thermal atomic layer deposition of Rh on Rh(211) from Rh(acac)(CO)$_{2}$ and O$_{3}$, with the metal precursor dosed first, doses: 10 Pa for 2 s then 100 Pa for 10 s, with 5 s purges, acac: acetylacetonate
functional: a mean-field microkinetic model on r2SCAN+rVV10//rev-vdW-DF2 (worse than guessing on published processes)
remark: this model missed its lab check; every site acts as a step edge in the model; the precursor already loosens a ligand as it lands; the model has no sink for the precursor's carbon, so any that stays limits growth; saturation is unsure, as dense layers rebuild the surface; the slab's lower magnetic state isn't used; self-limited growth
net per-cycle Rh growth at 200 °C: 4.4 atoms/nm²
net per-cycle Rh growth at 300 °C: 4.8 atoms/nm²
net per-cycle Rh growth at 400 °C: 5.0 atoms/nm²